Calculated properties

formula & space group & functional & result \\
\hline
BaCe2O4 & Pnma & r²SCAN+U & mean electron mass 0.81 m_e \\
monoclinic TlAlV$_2$O$_8$ & C2/m, No. 12 & r²SCAN & elastic constant (C46) -1.0 GPa \\